Computed values

r²SCAN with HSE06 band edges predicts that an As vacancy (V_As) in sperrylite (platinum diarsenide) (in the growth environment that most promotes this defect) (remark: further charges may be stable) has a charge-state +3 formation energy (EF at the VB maximum) of 3.30 eV, a charge-state 0 formation energy (EF at the VB maximum) of 2.48 eV and a charge-state -1 formation energy (EF at the VB maximum) of 2.94 eV.
r²SCAN with HSE06 band edges gives interstitial Li in Rb2PdF6 [Fm-3m] (remark: further charges may be stable; Its formation energy is below zero at every Fermi level, so either the crystal takes up this defect in bulk, or a competing phase that would limit it isn't listed) a trap level Et − Ev (+1/0) of 2.38 eV and a trap depth Ec − Et (+1/0) of 2.23 eV.